DFT-PBEsol run on orthorhombic Co1 Fe14 Mn1 [Cmmm, no. 65] finished: unit-cell parameter a = 5.575 Å, lattice constant b = 7.888 Å, unit-cell edge length c = 7.880 Å, mass per unit volume = 8.584 g/cc, average distance from each atom to its closest neighbor = 2.409 Å, minimum first-shell distance around Mn = 2.403 Å
r2SCAN+rVV10 run on trigonal Mn1 Mo1 Te4 [P3̄m1, no. 164] finished: V/N = 26.5 Å³/atom